Computed values

With DFT-r2SCAN, we obtain for BiSc3S6 (P21/m, monoclinic) an energy above hull of 47 meV/atom, a cohesive energy of 4.92 eV/atom, a density of 4.24 g/cm³ and a formation energy with spin-orbit coupling of -1.672 eV/atom.